Calculated properties

## BaSr2CaTe4 (Cmmm)
PBEsol results
enthalpy of formation: -1.7 eV/atom

## trigonal Ga2H2Sr (#164)
revTPSS results
electronic density of states near the Fermi level (within about 0.2 eV): 0.049 states/eV per atom

## trigonal Ir9Nb2Ti (#164)
LDA results
enthalpy of formation: -0.7 eV/atom

## hexagonal LuMgZn (#189)
HSE06 results
bulk modulus: 56 GPa